When the (001) surface of FeCo4Ni7 (space group P-1) (12.0 Å thick layer) is calculated with r²SCAN, the vacuum work function is 5.00 eV.
We ran HSE03 on the (010) surface of V9Cu (space group Cmmm) (5.9 Å film) and found that its vacuum work function is 4.70 eV.